Calculated properties

| Formula | Space group | Case | Method | Remark | Isotropic ¹³⁷Ba hyperfine coupling a [MHz] | Anisotropic ¹³⁷Ba hyperfine parameter b (A∥ = a + 2b) [MHz] |
|---|---|---|---|---|---|---|
| monoclinic HfO2 | P21/c | Ba on Hf's site next to a vacancy of O, charge -3, spin 1/2, on the O site with 3 Hf at a mean 2.08 Å, about C1 symmetry, nucleus: Ba with 7 O at 2.39 to 3.08 Å, part of the defect, 3.39 Å from the atom with the most spin | r2SCAN on HSE06 geometries | the isotropic part lacks core polarization | 0.46 | 9.02 |